Simulation summary

Cd4SeS3 (Pmn21)
functional: a photodiode's simulation (drift-diffusion, with HSE06's gap and AMSET on r2SCAN's bands)
photodiode bandwidth: 32.21 GHz
bandwidth-efficiency product: 31.74 GHz
saturation current density: 5591.5 A/cm²
quantum efficiency at 405 nm: 99 %

Bi2ZrO4F2 (Aea2)
functional: a photodiode's simulation (drift-diffusion, with HSE06's gap and AMSET on r2SCAN's bands)
photodiode bandwidth: 1.13 GHz
bandwidth-efficiency product: 1.13 GHz
saturation current density: 216.6 A/cm²
quantum efficiency at 248 nm: 100 %

BaGe2O5 (Cmce)
functional: a photodiode's simulation (drift-diffusion, with HSE06's gap and AMSET on r2SCAN's bands)
photodiode bandwidth: 2.27 GHz
bandwidth-efficiency product: 2.02 GHz
saturation current density: 928.5 A/cm²
quantum efficiency at 266 nm: 89 %

SnGeSe4 (I-4), wavelength: 470, thickness: 500, diameter: 20, bias: 1.2, gap: HSE06, bands: semilocal
functional: a photodiode's simulation (drift-diffusion, with HSE06's gap and AMSET on r2SCAN's bands)
photodiode bandwidth: 24.81 GHz
quantum efficiency at 470 nm: 98 %
bandwidth-efficiency product: 24.29 GHz
saturation current density: 4884.1 A/cm²

Ca2Ga2O5 (Pnma), wavelength: 248, thickness: 2000, diameter: 80, bias: 5, gap: HSE06, bands: semilocal
functional: a photodiode's simulation (drift-diffusion, with HSE06's gap and AMSET on r2SCAN's bands)
photodiode bandwidth: 6.20 GHz
quantum efficiency at 248 nm: 100 %
bandwidth-efficiency product: 6.20 GHz
saturation current density: 711.4 A/cm²

InAl4BiSb4 (R3m), wavelength: 940, thickness: 800, diameter: 10, bias: 2.8, gap: HSE06, bands: hse06
functional: a photodiode's simulation (drift-diffusion, with HSE06's gap and carriers and r2SCAN's spectrum)
photodiode bandwidth: 60.65 GHz
quantum efficiency at 940 nm: 50 %
bandwidth-efficiency product: 30.39 GHz
saturation current density: 22848.8 A/cm²

cubic gallium antimonide, wavelength: 670, thickness: 2000, diameter: 20, bias: 3, gap: HSE06, bands: semilocal
functional: a photodiode's simulation (drift-diffusion, with HSE06's gap and AMSET on r2SCAN's bands)
photodiode bandwidth: 63.00 GHz
quantum efficiency at 670 nm: 100 %
bandwidth-efficiency product: 62.99 GHz
saturation current density: 7368.4 A/cm²

chalcopyrite CdSiSb2, wavelength: 850, thickness: 800, diameter: 10, bias: 2.8, gap: HSE06, bands: hse06
functional: a photodiode's simulation (drift-diffusion, with HSE06's gap and carriers and r2SCAN+rVV10's spectrum)
photodiode bandwidth: 84.28 GHz
quantum efficiency at 850 nm: 92 %
bandwidth-efficiency product: 77.61 GHz
saturation current density: 37838.5 A/cm²

HgCdSi2As4 (I-4), wavelength: 940, thickness: 600, diameter: 5, bias: 1.2, gap: HSE06, bands: hse06
functional: a photodiode's simulation (drift-diffusion, with HSE06's gap and carriers and r2SCAN's spectrum)
photodiode bandwidth: 61.14 GHz
quantum efficiency at 940 nm: 67 %
bandwidth-efficiency product: 41.11 GHz
saturation current density: 28479.3 A/cm²

MgTlAlGeAs4 (I-4), wavelength: 630, thickness: 600, diameter: 10, bias: 0.5, gap: HSE06, bands: semilocal
functional: a photodiode's simulation (drift-diffusion, with HSE06's gap and AMSET on r2SCAN's bands)
photodiode bandwidth: 64.50 GHz
quantum efficiency at 630 nm: 99 %
bandwidth-efficiency product: 63.76 GHz
saturation current density: 8905.1 A/cm²

HgZnSe2 (Pna2_1), wavelength: 670, thickness: 2500, diameter: 30, bias: 5, gap: HSE06, bands: semilocal
functional: a photodiode's simulation (drift-diffusion, with HSE06's gap and AMSET on r2SCAN's bands)
photodiode bandwidth: 17.75 GHz
quantum efficiency at 670 nm: 100 %
bandwidth-efficiency product: 17.75 GHz
saturation current density: 1568.7 A/cm²

magnesium tin nitride (Pbam), wavelength: 470, thickness: 500, diameter: 20, bias: 1.2, gap: HSE06, bands: semilocal
functional: a photodiode's simulation (drift-diffusion, with HSE06's gap and AMSET on r2SCAN's bands)
photodiode bandwidth: 45.55 GHz
quantum efficiency at 470 nm: 96 %
bandwidth-efficiency product: 43.53 GHz
saturation current density: 9702.5 A/cm²

TlBiS2 (R-3m), wavelength: 850, thickness: 1500, diameter: 20, bias: 2, gap: HSE06, bands: hse06
functional: a photodiode's simulation (drift-diffusion, with HSE06's gap and carriers and r2SCAN+rVV10's spectrum)
photodiode bandwidth: 8.66 GHz
quantum efficiency at 850 nm: 100 %
bandwidth-efficiency product: 8.66 GHz
saturation current density: 2061.8 A/cm²

SnSiO4 (P-1), wavelength: 248, thickness: 2000, diameter: 80, bias: 5, gap: HSE06, bands: semilocal
functional: a photodiode's simulation (drift-diffusion, with HSE06's gap and AMSET on r2SCAN's bands)
photodiode bandwidth: 4.58 GHz
quantum efficiency at 248 nm: 100 %
bandwidth-efficiency product: 4.58 GHz
saturation current density: 297.8 A/cm²

Ca2LaGa3O8 (Pmc2_1), wavelength: 193, thickness: 2000, diameter: 80, bias: 5, gap: HSE06, bands: semilocal
functional: a photodiode's simulation (drift-diffusion, with HSE06's gap and AMSET on r2SCAN's bands)
photodiode bandwidth: 4.66 GHz
quantum efficiency at 193 nm: 100 %
bandwidth-efficiency product: 4.66 GHz
saturation current density: 631.9 A/cm²

HgGaAlSiAs4 (I-4), wavelength: 940, thickness: 600, diameter: 5, bias: 1.2, gap: HSE06, bands: hse06
functional: a photodiode's simulation (drift-diffusion, with HSE06's gap and carriers and r2SCAN's spectrum)
photodiode bandwidth: 70.27 GHz
quantum efficiency at 940 nm: 65 %
bandwidth-efficiency product: 45.82 GHz
saturation current density: 28819.8 A/cm²

MgZnGe2As4 (I-4), wavelength: 670, thickness: 2500, diameter: 30, bias: 5, gap: HSE06, bands: semilocal
functional: a photodiode's simulation (drift-diffusion, with HSE06's gap and AMSET on r2SCAN's bands)
photodiode bandwidth: 34.05 GHz
quantum efficiency at 670 nm: 100 %
bandwidth-efficiency product: 34.05 GHz
saturation current density: 3490.6 A/cm²

Zn4Ga5Al3O16 (Pmma)
functional: a photodiode's simulation (drift-diffusion, with HSE06's gap and AMSET on r2SCAN's bands)
photodiode bandwidth: 26.33 GHz
bandwidth-efficiency product: 26.33 GHz
saturation current density: 3737.5 A/cm²
quantum efficiency at 213 nm: 100 %

Bi2HfO4F2 (I4/mmm), wavelength: 248, thickness: 2000, diameter: 80, bias: 5, gap: HSE06, bands: semilocal
functional: a photodiode's simulation (drift-diffusion, with HSE06's gap and AMSET on r2SCAN's bands)
photodiode bandwidth: 1.93 GHz
quantum efficiency at 248 nm: 100 %
bandwidth-efficiency product: 1.93 GHz
saturation current density: 780.3 A/cm²

delafossite YCuO2 (R-3m)
functional: a photodiode's simulation (drift-diffusion, with HSE06's gap and AMSET on r2SCAN's bands)
photodiode bandwidth: 6.28 GHz
bandwidth-efficiency product: 6.28 GHz
saturation current density: 619.3 A/cm²
quantum efficiency at 193 nm: 100 %

rocksalt barium oxide, wavelength: 248, thickness: 2000, diameter: 80, bias: 5, gap: HSE06, bands: semilocal
functional: a photodiode's simulation (drift-diffusion, with HSE06's gap and AMSET on r2SCAN's bands)
photodiode bandwidth: 1.63 GHz
quantum efficiency at 248 nm: 100 %
bandwidth-efficiency product: 1.63 GHz
saturation current density: 621.0 A/cm²

In2Al3BiSb4 (R3m), wavelength: 980, thickness: 1000, diameter: 20, bias: 1, gap: HSE06, bands: hse06
functional: a photodiode's simulation (drift-diffusion, with HSE06's gap and carriers and r2SCAN's spectrum)
photodiode bandwidth: 47.67 GHz
quantum efficiency at 980 nm: 86 %
bandwidth-efficiency product: 41.09 GHz
saturation current density: 4175.4 A/cm²

PbSn5O12 (Cmmm), wavelength: 380, thickness: 2000, diameter: 50, bias: 3, gap: HSE06, bands: semilocal
functional: a photodiode's simulation (drift-diffusion, with HSE06's gap and AMSET on r2SCAN's bands)
photodiode bandwidth: 9.86 GHz
quantum efficiency at 380 nm: 100 %
bandwidth-efficiency product: 9.85 GHz
saturation current density: 675.0 A/cm²

rhombohedral aluminum carbide, wavelength: 355, thickness: 2000, diameter: 50, bias: 3, gap: HSE06, bands: semilocal
functional: a photodiode's simulation (drift-diffusion, with HSE06's gap and AMSET on r2SCAN's bands)
photodiode bandwidth: 2.63 GHz
quantum efficiency at 355 nm: 51 %
bandwidth-efficiency product: 1.34 GHz
saturation current density: 523.2 A/cm²

CaBiO3 (R3), wavelength: 430, thickness: 400, diameter: 20, bias: 0.8, gap: G0W0, bands: semilocal
functional: a photodiode's simulation (drift-diffusion, with G0W0's gap and AMSET on r2SCAN's bands)
photodiode bandwidth: 13.98 GHz
quantum efficiency at 430 nm: 100 %
bandwidth-efficiency product: 13.98 GHz
saturation current density: 3240.8 A/cm²